Calculated properties

| compound | space group | case | method | remark | result |
|---|---|---|---|---|---|
| ordered Sn0.25Ge0.5Si0.25Se2 | P2, no. 3 | Sb_Se defect (next to 1 Si and 1 Sn), 1 in 16 | GGA-PBEsol | doubtful: the moment doesn't fit the electron count, so bands are partly filled on this k-mesh | total spin moment m_s of the cell 0.889 μ_B; largest atomic spin magnetic moment 0.224 μ_B |
| cubic O3W | - | Pt_W defect, 25% Pt | PBEsol+SOC | doubtful: the moment doesn't fit the electron count, so bands are partly filled on this k-mesh | total spin moment m_s of the cell 0.966 μ_B; largest atomic spin magnetic moment 0.152 μ_B; max. abs. orbital moment on a single atom 0.022 μ_B |
| F3Na2O4SV | P-1, no. 2 | neutral Va_O defect (site 1 of 4), 44-atom cell | GGA-PBEsol | - | total spin moment m_s of the cell 8 μ_B; largest atomic spin magnetic moment 1.611 μ_B |
| CaGeP2O8 | C2/c | Bi substituting for Ge, 1 in 4 | r²SCAN | - | total spin moment m_s of the cell 1 μ_B; largest atomic spin magnetic moment 0.163 μ_B |
| AgAlS2 | P3m1, no. 156 | Co_Ag defect, 11.1% Co | DFT-LDA | - | total spin moment m_s of the cell 2 μ_B; largest atomic spin magnetic moment 1.602 μ_B |
| AsGa3PSb | P-4m2, no. 115 | Sn_As defect, 1 in 4 | GGA-PBEsol | doubtful | total spin moment m_s of the cell 0.099 μ_B; largest atomic spin magnetic moment 0.013 μ_B |
| Al7As2P5 | R3m, no. 160 | Ge_As defect (site 1 of 2), 1 in 8 | r2SCAN+D3(BJ) | doubtful: the moment doesn't fit the electron count, so bands are partly filled on this k-mesh | total spin moment m_s of the cell 0.556 μ_B; largest atomic spin magnetic moment 0.128 μ_B |
| Cd2MgO6Sn3 | P1, no. 1 | N_O defect (next to 2 Cd and 2 Sn), 1 in 12 | MS-PBEl | - | total spin moment m_s of the cell 1 μ_B; largest atomic spin magnetic moment 0.302 μ_B |
| AsIn6N4P | P3m1, no. 156 | O_N defect (site 3 of 4), 1 in 12 | DFT-LDA | doubtful | total spin moment m_s of the cell 0.000 μ_B; largest atomic spin magnetic moment 0.000 μ_B |
| BiF2O2Y | P-4m2, no. 115 | neutral v_F defect, 24-atom cell | r²SCAN | - | total spin moment m_s of the cell 1 μ_B; largest atomic spin magnetic moment 0.139 μ_B |
| LaIn2BiSe4 | P2/m | As substituting for Se (next to 2 Bi, 3 In and 1 La), 1 in 16 | optB88-vdW | doubtful | total spin moment m_s of the cell 0.331 μ_B; largest atomic spin magnetic moment 0.067 μ_B |
| Al3Ga3N7Sc | Cm, no. 8 | Zn_Al defect (site 2 of 3), 1 in 9 | r²SCAN | - | total spin moment m_s of the cell 1 μ_B; largest atomic spin magnetic moment 0.321 μ_B |
| Cu3Si | Pmmn, no. 59 | Fe_Cu defect (site 1 of 2), 1 in 24 | vdW-DF2 | doubtful: the result may owe much to the strain of another method's geometry | total spin moment m_s of the cell 1.146 μ_B; largest atomic spin magnetic moment 1.220 μ_B |
| HfMoO6V2 | R3, no. 146 | Ti_V defect (site 1 of 2), 1 in 8 | r²SCAN | doubtful | total spin moment m_s of the cell 7 μ_B; largest atomic spin magnetic moment 2.291 μ_B |
| ordered Mg0.5Zn0.5Se | P1, no. 1 | In_Zn defect (site 2 of 3), 1 in 6 | GGA-PBEsol | doubtful | total spin moment m_s of the cell 0.329 μ_B; largest atomic spin magnetic moment 0.068 μ_B |
| Pb2SnBr6 | R-3m | neutral Pb-on-Br antisite (site 2 of 3), 36-atom cell | r2SCAN+rVV10 | - | total spin moment m_s of the cell 3 μ_B |
| CLiNS | Pnma, no. 62 | neutral C_S defect, 32-atom cell | mBEEF | - | total spin moment m_s of the cell 2.004 μ_B; largest atomic spin magnetic moment 0.667 μ_B |
| InMo3S3 | P63/m, no. 176 | neutral In_i defect, 28-atom cell | r²SCAN | doubtful | total spin moment m_s of the cell 0.300 μ_B; largest atomic spin magnetic moment 0.051 μ_B |
| ZnCdTe2 | P3m1 | In substituting for Cd (site 2 of 3), 16.7% In | HSEsol | doubtful: the moment doesn't fit the electron count, so bands are partly filled on this k-mesh | total spin moment m_s of the cell 0.556 μ_B; largest atomic spin magnetic moment 0.138 μ_B |
| LiO6RuSc2 | P21/c, no. 14 | neutral v_O defect (site 2 of 3), 40-atom cell | vdW-DF2 | not the ground state | total spin moment m_s of the cell 8 μ_B; largest atomic spin magnetic moment 1.852 μ_B |
| Ba4PbSn3O12 | Im-3m | Cr substituting for Sn, 1 in 6 | PBEsol+SOC | - | total spin moment m_s of the cell 1.962 μ_B; largest atomic spin magnetic moment 1.896 μ_B; max. abs. orbital moment on a single atom 0.234 μ_B |
| perovskite KNiF3 | Pm-3m | Tl substituting for K, 1 in 6 | DFT-LDA | - | total spin moment m_s of the cell 0.000 μ_B; largest atomic spin magnetic moment 1.427 μ_B |
| Br3Sc | - | Se_Br defect in a sheet, 16.7% Se | r²SCAN | - | total spin moment m_s of the cell 1 μ_B; largest atomic spin magnetic moment 0.644 μ_B |
| LiNaTe | P-62m, no. 189 | I_Te defect (next to 6 Li and 3 Na), 1 in 9 | N12 | doubtful: the moment doesn't fit the electron count, so bands are partly filled on this k-mesh | total spin moment m_s of the cell 0.628 μ_B; largest atomic spin magnetic moment 0.017 μ_B |